According to harmonic transition-state theory on rev-vdW-DF2, the reaction CH2OH* → HCHO* + H* on Al-terminated θ-CuAl2(001) (remark: this method missed its lab check on barriers) has a log10 of the forward rate constant in s⁻¹ (200 °C) of 9.3, a log10 of the forward rate constant in s⁻¹ (300 °C) of 9.9, a log10 of the forward rate constant in s⁻¹ (400 °C) of 10.3 and a log10 of the backward rate constant in s⁻¹ (300 °C, per site at unit coverages) of -0.1.
At the rev-vdW-DF2 on r2SCAN+rVV10 geometries level, the reaction Si-H + HF → Si-F + H2 of one molecule with one Si-H bond in hydrogenated amorphous silicon nitride (SiN:H) with 20% H (modelled as Si44N62H26) (at one 1.49 Å bond picked as typical, with the attacked Si bonded to 1 H and 3 N, and the leaving H to 1 Si) (remark: the same calculation in r2SCAN+rVV10 missed its lab check on reaction energies; the glass is a bond-switching model) shows a reaction energy (from the free gas and the empty glass, with the by-product removed to the gas, negative if favourable) of -1.45 eV.
At the ωB97X-D3(BJ) level, gaseous Ru(CO)4(NMe3)⁻ (doublet, in loosely held pieces, anion of: tetracarbonyl(trimethylamine)ruthenium) shows a zero-point energy of 4.175 eV.
According to PBE0-D3(BJ), the gas-phase reaction TaCl4(NHiPr) → TaHCl4 + HN=CMe2 has a magnitude of the transition state's imaginary frequency of 318 cm-1, a C-H distance in the transition state (breaking bond) of 1.836 Å, a Ta-N distance in the transition state (breaking bond) of 2.200 Å and a Ta-H distance in the transition state (forming bond) of 1.815 Å.
At the optB88-vdW//r2SCAN+rVV10 level, the reaction O-[C5H13O2Si]* + Hf(NMe2)4 → O-Hf(NMe2)3* + [C5H13O2Si]NMe2* (Hf(NMe2)4 = tetrakis(dimethylamido)hafnium) at a full inhibitor layer of trimethoxy(propyl)silane (bound by Si(nPr)(OMe)3 + H* → SiC5H13O2* + CH4O; 2.5 per nm²) on amorphous HfO2 surface with an OH density of 6.7 nm⁻² (1.19 nm² surface unit cell) (remark: not checked against measurements; from a constrained structure, not a true saddle; one patch of a glass that a learned potential made) shows a transition-state energy (relative to the separated reactants) of 2.44 eV and an activation barrier (from the adsorbed state) of 3.36 eV.
According to transition-state theory on CCSD(T)//ωB97M-V, the gas-phase reaction SnCl2 + H2O → SnCl(OH) + HCl (remark: not checked against measurements; the saddle lies below the separated products; the barrier from the reactants' complex may be much higher) has a log10 of the rate per molecule in s⁻¹ under 100 Pa of the co-reactant (200 °C) of -0.3, a log10 of the rate per molecule in s⁻¹ under 100 Pa of the co-reactant (300 °C) of 0.2 and a log10 of the rate per molecule in s⁻¹ under 100 Pa of the co-reactant (400 °C) of 0.6.
According to transition-state theory on rev-vdW-DF2//r2SCAN+rVV10, pyridine adsorbed on amorphous Al2O3 surface with an OH density of 7.2 nm⁻² (1.11 nm² surface unit cell) (remark: not checked against measurements; includes a surface proton's move; one patch of a glass that a learned potential made; the slab has a lower form) has a Arrhenius activation energy of molecular desorption (250 °C) of 1.20 eV, a log10 of the rate constant of molecular desorption in s⁻¹ (150 °C) of 2.8, a log10 of the rate constant of molecular desorption in s⁻¹ (250 °C) of 5.6, a log10 of the rate constant of molecular desorption in s⁻¹ (350 °C) of 7.4 and a log10 of the rate constant of molecular desorption in s⁻¹ (450 °C) of 8.7.
At the r2SCAN level, an O atom (bonded to 2 In and 1 Ga; 2.50 Å from the defect) at interstitial H (charge +1; as a hydroxyl; nearest metals Zn at 2.5 Å, In at 2.6 Å, Ga at 2.6 Å, In at 3.3 Å and Ga at 3.4 Å) in amorphous In-Ga-Zn oxide (In:Ga:Zn = 4:2:3) (remark: not checked against measurements; a learned potential made the glass; includes a lasting rearrangement of the glass; without the cell's charged background, about 0.2 eV higher per unit of positive charge; with the core hole its sign may differ) shows an initial-state O 1s binding-energy shift (relative to its element's mean in the defect-free film) of 0.11 eV and an initial-state O 1s binding-energy shift (relative to the same atom without the defect) of -0.10 eV.
According to B2GP-PLYP-D3(BJ)//ωB97X-D3(BJ), the gas-phase dissociative electron attachment e⁻ + InMe(NMe2) → InMe⁻ + NMe2 (remark: not checked against measurements) has a thermochemical threshold energy at 0 K of 0.96 eV.
According to PBE0-D3(BJ)//ωB97X-D3(BJ), the gas-phase dissociative ionization e⁻ + TaEtCl3 → TaEtCl2⁺ (rearranged) + Cl + 2 e⁻ (remark: not checked against measurements) has a thermochemical threshold energy at 0 K of 11.26 eV.
According to HSE06, a zinc interstitial in Si (q = +1, S = 1/2, approximately Td symmetry) (remark: probably depends on the cell's size) has a net spin on all the Si atoms of 0.80 electrons and a net spin on all the Zn atoms of 0.20 electrons.
According to HSE06 ΔSCF on r2SCAN+rVV10 geometries, a C atom (in C5H9O2; bonded to 2 O and C) of reacted tBuCOOH (split into C5H9O2 (on Zr) and H (on O)) on OH-terminated m-ZrO2(-111) (4.5 bridging OH nm⁻²) (coverage = 0.75/nm2) (remark: not checked against measurements; other products may be lower; less sure, as electrons probably drifted into a level that the hole pulls down) has a core-level C 1s binding-energy shift (relative to C bonded to 2 O and C in gaseous tBuCOOH) of -1.44 eV.
At the r2SCAN+rVV10//rev-vdW-DF2 level, the reaction Sc(CH3)Cp2* → ScCp2* + CH3* on Al/Sc-terminated Al3Sc(111) (remark: the same calculation in rev-vdW-DF2 missed its lab check; the barrier may be far too high, as the path may not begin at the reactant's lowest pose; the saddle is mainly another motion than the bond's breaking) shows an activation barrier from the adsorbed reactant of 0.76 eV.
According to r2SCAN+rVV10, polar orthorhombic (Pca21) Hf0.5Zr0.5O2 with La on 6.25% of the cation sites, Sc on 6.25% of the cation sites and compensating vacancies on 3.12% of the O sites (stress-free, one quasi-random Hf14Zr14La2Sc2O62 cell) (remark: the polar phase is strongly distorted) has a volume per cation site of 34.10 Å³ and a mean polar displacement of the anions from their fluorite sites of 0.197 Å.
At the r2SCAN + transition-state theory level, O-vacancy defect in amorphous Ga2O3 (realization no. 7 of the 180-atom cell) (remark: a learned potential made the glass; not checked against measurements; corrected for the glass's own relaxation) shows a log10 of the defect's diffusivity in cm²/s (at 100 °C, Fermi level at the conduction band minimum, with trapping at charge 0) of -22.3, a log10 of the defect's diffusivity in cm²/s (at 200 °C, Fermi level at the conduction band minimum, with trapping at charge 0) of -17.8, a log10 of the defect's diffusivity in cm²/s (at 300 °C, Fermi level at the conduction band minimum, with trapping at charge 0) of -14.9 and a log10 of the defect's diffusivity in cm²/s (at 400 °C, Fermi level at the conduction band minimum, with trapping at charge 0) of -12.9.
According to LC-ωPBE + transition-state theory with a kT/h prefactor, a near-interface trivalent carbon defect (C in place of a top-layer Si, bound to three C) in model 4 of the polar-face SiO2/4H-SiC stack (0.9 Å into the 4H-SiC from interface 1, the Si face, (0001), of 4H-SiC against SiO2, total charge 0, reaction: C• + HF → C-F + H) (remark: one path at one site in one model; not checked against measurements) has a log10 of the zero-point-corrected forward rate per second (at 125 °C) of -19.8, a log10 of the zero-point-corrected forward rate per second (at 400 °C) of -6.2, a log10 of the zero-point-corrected reverse rate per second (at 125 °C) of -2.9 and a log10 of the zero-point-corrected reverse rate per second (at 400 °C) of 3.8.